We ran PET-OMAD-S (machine-learned potential) on the (001) surface plane of rock salt lutetium bismuthide (Fm-3m, no. 225) (thickness t = 6.2 Å) and found that its γ_surf is 0.34 J m⁻².